First-principles data

Compound & Space group & Case & Functional & Result \\
\hline
HfWN2 & P-6m2, hexagonal & +4.5% shear strain between [0001] and [11-20] & DFT-PBE & density of states within about 0.2 eV of the Fermi level 0.162 states/eV per atom; mean Fermi velocity 2.586 10⁵ m/s; energy relative to the unstrained cell 12.45 meV/atom; shear stress 7.899 GPa \\
CdZnO2 & R3m, rhombohedral & -1% biaxial strain in the (0001) plane & DFT-PBEsol & lowest optical phonon at the zone centre (negative if imaginary) 52.23 cm⁻¹ \\